{"compound": "entrance-channel complex of the gas-phase RhCl(PF3) + SiHCl3 → RhH(SiCl3)Cl(PF3) oxidative addition", "system": "spin triplet", "method": "ωB97X-D3(BJ)", "ΔS(298 K, 1 bar) relative to separated reactants [J/(mol K)]": -154.1, "Rh–Cl distance for the extra bond between the two reactants [Å]": 2.73, "Mayer bond index of the additional Rh–Cl bond joining the two reactants": 0.24, "q_Hirshfeld (first reactant fragment) [e]": -0.17, "summed atomic spin populations Σρ_spin of the reactant 1 fragment": 1.87}
{"compound": "cubic SrTiO3", "space_group": "Pm-3m", "system": "Li interstitial defect, using elemental reference phases for the atomic chemical potentials", "method": "r2SCAN with HSE06 band edges", "remark": "a lower state may be missing; not checked against measurements", "E_form (E_F at midgap) [eV]": -0.70, "lowest-formation-energy charge state at midgap [e]": 1}